Simulation summary

orthorhombic YLa3S4 [Cmmm] by HSE06 (remark: doubtful: it includes the strain energy of another functional's geometry) -> heat of formation -2.32 eV per atom
hexagonal Mo2PtWS8 [P-6m2] by vdW-DF-cx -> heat of formation -0.77 eV per atom
tetragonal CdZnMg2Li4As4 [I-42m] by SCAN -> heat of formation -0.70 eV per atom
orthorhombic Au4Rh3Pt2 [Fmm2] by r²SCAN -> heat of formation 0.12 eV per atom